Simulation summary

C16H16N2O2Pd (P2_1/c)
functional: r²SCAN+rVV10
electron band mass: 5.20 m_0

CaPtSr2 (Cmcm)
functional: r²SCAN+rVV10
D(EF): 0.44 per eV per atom

B2Ir5La2 (R-3m), 193Ir Mössbauer spectrum
functional: r²SCAN
⟨δ⟩ relative to Ir metal: 0.31 mm/s

CuCdZnF6 (P-31c)
functional: r²SCAN
mean atomic volume: 12.7 Å³ per atom

Co(C10H8N2)(C2O4) (C2)
functional: HSE06
theoretical energy band gap: 3.12 eV

Mn2TaGa (P4/mmm)
functional: r²SCAN
size of the spin moment per manganese atom with spin-orbit interaction included: 2.81 Bohr magnetons
size of the spin moment per tantalum atom with spin-orbit interaction included: 0.79 Bohr magnetons
total spin magnetic moment with spin-orbit coupling: 4.23 μB per formula unit

Ca2MoO6Y (P2_1/c)
functional: r²SCAN+U
mean atomic volume: 12.9 Å³ per atom

Ge2LaPdRh (P4/nmm)
functional: r²SCAN
average volume of lanthanum atoms by Bader partitioning: 21.1 Å^3
average volume of rhodium atoms by Bader partitioning: 19.5 Å^3
average volume of palladium atoms by Bader partitioning: 20.3 Å^3
average volume of germanium atoms by Bader partitioning: 17.0 Å^3

AgGaS4Zn2 (I-42m)
functional: GW (G0W0 from r²SCAN)
theoretical energy band gap: 2.93 eV

BiCo2Ho5 (I4/mcm)
functional: r²SCAN
Co-site m_spin magnitude (incl. SOC, excl. 4f moments): 1.04 Bohr magnetons

AuCsS2Zn (Cmme)
functional: r²SCAN+rVV10
effective mass of holes in the a direction: 0.20 m_0
hole effective mass along b: 3.5 m_0
m*h,∥c: 3.6 m_0

RaPb5Br12 (C2/m)
functional: r²SCAN+rVV10
Pb 6s electron count per atom (filled states): 2.0
VBM-referenced center of mass of the occupied Pb 6s partial DOS: -6.45 eV
Pb 6p electron count per atom (filled states): 1.4
Br 4p electron count per atom (filled states): 5.4
VBM-referenced center of mass of the occupied Br 4p partial DOS: -1.62 eV

GeRbS4Sb (P2_1/c)
functional: r²SCAN+rVV10
EFG Vzz (Rb): 2.57 ×10²¹ V/m²
electric field gradient asymmetry η at the rubidium nucleus: 0.61
Rb quadrupolar coupling constant CQ (absolute value): 8.29 MHz
highest ν_NQR(Rb): 4.39 MHz
EFG Vzz (Ge): -5.91 ×10²¹ V/m²
electric field gradient asymmetry η at the germanium nucleus: 0.53

MoNi6Ti (Pmm2)
functional: r²SCAN
EFG Vzz (Ti): 1.41 ×10²¹ V/m²
electric field gradient asymmetry η at the titanium nucleus: 0.00
Ti quadrupolar coupling constant CQ (absolute value): 8.42 MHz
highest ν_NQR(Ti): 1.81 MHz
EFG Vzz (Mo): 2.95 ×10²¹ V/m²
electric field gradient asymmetry η at the molybdenum nucleus: 0.29

Mo2Si3Ta2W (Ibam)
functional: r²SCAN
real part of the dielectric function at 633 nm: 0.83
imaginary dielectric function ε2(633 nm): 24

Br4La4O3 (Pmm2)
functional: r²SCAN shifted to the HSE06 gap
refractive index in the long-wavelength limit: 2.41
optical permittivity ε_opt: 5.82
refractive index n (λ = 589 nm): 1.79
birefringence Δn at long wavelengths: 0.113
birefringence Δn at 589 nm: 0.789
photon energy hν at the 1 per micron onset of direct absorption: 1.65 eV